Simulation summary

LAK on r2SCAN geometries gives cubic BN (F-43m) with Mg on 1.56% of the B sites (1.3×10²¹ cm⁻³) (periodic array of neutral dopants, at the undoped r2SCAN lattice, no spin-orbit coupling) (remark: not checked against measurements; its carriers are neither clearly free nor bound) a magnetic moment per dopant atom of 0.98 μB, a spin magnetic moment at the Mg site of 0.03 μB and a magnetic moment on the nearest neighbors of Mg of 0.37 μB.